Calculated properties

formula; symmetry; case; functional; remark; result
Si2 Zr1; Cmcm, orthorhombic; off-center W on the Si site, Wyckoff 4c site of Si, shortest interatomic distance 2.39 Å (to Si); r2SCAN; -; "point-defect relaxation volume from a 216-site supercell calculation 6.3 Å3; minimum interatomic distance between the defect atom and Si 2.63 angstrom; Δr(W), displacement of the defect atom from the site centre 0.79 angstrom; Bader charge of the W defect atom -0.23 e"
amorphous In2O3; -; In atom (bonded to 6 O at 2.05 to 2.25 Å), defect-free, quenched sample 4; r2SCAN; "such values missed their lab check, which had only other elements; a learned potential made the glass; the sign means little, as η is near 1"; "C_Q(¹¹⁵In) 167 MHz; electric field gradient asymmetry parameter 0.96"